DFT results

La,Ge-codoped m-Hf<sub>0.5</sub>Zr<sub>0.5</sub>O<sub>2</sub> (P21/c), 12.5% La and 6.25% Ge per cation site, compensating V_O on 3.12% of O sites, stress-free, one quasi-random Hf13Zr13La4Ge2O62 cell by r2SCAN+rVV10 -> effective number of nearest neighbors of La 6.3, mean bond length of lanthanum atoms 2.391 angstrom, effective number of nearest neighbors of Hf 6.5, mean bond length of hafnium atoms 2.122 angstrom, effective number of nearest neighbors of Zr 6.4, mean bond length of zirconium atoms 2.136 angstrom
tetragonal (P42/nmc) Hf0.5Zr0.5O2 with La on 6.25% of the cation sites and compensating vacancies on 1.56% of the O sites, clamped to the polar phase's (111) plane at -1% biaxial strain, in its own lowest orientation, one quasi-random Hf15Zr15La2O63 cell by r2SCAN+rVV10 (remark: the tetragonal cell is distorted, and is tetragonal only on average) -> effective number of nearest neighbors of La 7.2, mean bond length of lanthanum atoms 2.431 angstrom, effective number of nearest neighbors of Hf 6.4, mean bond length of hafnium atoms 2.125 angstrom, effective number of nearest neighbors of Zr 6.6, mean bond length of zirconium atoms 2.148 angstrom
tetragonal P42/nmc ZrO<sub>2</sub> co-doped with La on 3.12% of cation sites and F on 1.56% of anion sites, stress-free, one quasi-random Zr31LaO63F cell by r2SCAN+rVV10 -> effective number of nearest neighbors of La 7.8, mean bond length of lanthanum atoms 2.404 angstrom, effective number of nearest neighbors of Zr 6.6, mean bond length of zirconium atoms 2.153 angstrom, effective number of nearest neighbors of O 3.3, mean bond length of oxygen atoms 2.157 angstrom
Pca2₁ HfO<sub>2</sub> with La on 6.25% and Mo on 3.12% of the cation sites, stress-free, one quasi-random Hf29La2MoO64 cell by r2SCAN+rVV10 -> effective number of nearest neighbors of La 6.8, mean bond length of lanthanum atoms 2.368 angstrom, effective number of nearest neighbors of Hf 6.7, mean bond length of hafnium atoms 2.132 angstrom, effective number of nearest neighbors of Mo 5.7, mean bond length of molybdenum atoms 1.947 angstrom
Ruddlesden-Popper Sr<sub>4</sub>Ti<sub>3</sub>O<sub>10</sub> with 1 La_Sr + 1 Al_Ti in a supercell of 2 formula units, lowest arrangement found, stress-free, space group C2 by r2SCAN+rVV10 (remark: not checked against measurements) -> effective number of neighbours coordinating lanthanum 11.1, largest lanthanum shift from the ideal position 0.10 angstrom, avg. bond distance for Ti 1.949 angstrom, shortest bond distance involving titanium 1.917 angstrom, effective number of neighbours coordinating titanium 6, largest titanium shift from the ideal position 0.08 angstrom
t-ZrO<sub>2</sub>:La (P42/nmc) with 12.5% La on the cation sublattice and 3.12% charge-compensating V_O on the O sublattice, clamped to the polar phase's (001) plane at 0% biaxial strain, in its own lowest orientation, one quasi-random Zr28La4O62 cell by r2SCAN+rVV10 (remark: the tetragonal cell is distorted, and is tetragonal only on average) -> effective number of nearest neighbors of La 7.5, mean bond length of lanthanum atoms 2.438 angstrom, effective number of nearest neighbors of Zr 6.6, mean bond length of zirconium atoms 2.155 angstrom, effective number of nearest neighbors of O 3.3, mean bond length of oxygen atoms 2.172 angstrom
oxygen-deficient antipolar Pbca Hf<sub>0.5</sub>Zr<sub>0.5</sub>O<sub>2</sub> with cation fractions of 3.12% La and 3.12% Sc compensated by vacancies at 1.56% of the oxygen positions, stress-free, one quasi-random Hf15Zr15LaScO63 cell by r2SCAN+rVV10 -> effective number of nearest neighbors of La 6.3, mean bond length of lanthanum atoms 2.401 angstrom, effective number of nearest neighbors of Hf 6.7, mean bond length of hafnium atoms 2.128 angstrom, effective number of nearest neighbors of Zr 6.7, mean bond length of zirconium atoms 2.148 angstrom
La/Ta co-doped orthorhombic Pbcn HfO<sub>2</sub> with 12.5% La and 12.5% Ta on the cation sites, stress-free, one quasi-random Hf24La4Ta4O64 cell by r2SCAN+rVV10 -> effective number of nearest neighbors of La 6.6, mean bond length of lanthanum atoms 2.396 angstrom, effective number of nearest neighbors of Hf 5.9, mean bond length of hafnium atoms 2.096 angstrom, effective number of nearest neighbors of Ta 5.8, mean bond length of tantalum atoms 1.990 angstrom